Calculated properties

YSc2N3 [C2/m, No. 12], +1% biaxial strain in the (100) plane
functional: DFT-r2SCAN
strain energy: 3.299 meV atom⁻¹
average in-plane stress (σ_xx + σ_yy)/2 (tensile > 0): 4.371 GPa